First-principles data

K2BiNbO6 in Pmm2, on the lattice of K2TaNbO6 by DFT (PBEsol) => density of states N(E) averaged over approximately E$_F$ ± 0.2 eV 0.126 states/eV per atom
SiC in I-4m2, +1% (001) biaxial strain by DFT (r2SCAN) => density of states N(E) averaged over approximately E$_F$ ± 0.2 eV 0.245 states/eV per atom, mean in-plane stress σ$_∥$ (positive = tensile) 1.090 GPa
IrPt$_2$NiAl$_4$ in Pmm2 by DFT (PBEsol) => density of states N(E) averaged over approximately E$_F$ ± 0.2 eV 0.336 states/eV per atom
InAlBi2 in R-3m by AM05 => density of states N(E) averaged over approximately E$_F$ ± 0.2 eV 0.613 states/eV per atom, average electron speed at the Fermi level 8.151 10⁵ m/s